InGaBAl3N6 (Cm) by GGA-PBE (remark: doubtful: the cell and its end members may not have kept one structure) => mixing enthalpy with respect to P1 InGa2Al3N6 and P1 InB2Al3N6 66.63 meV atom⁻¹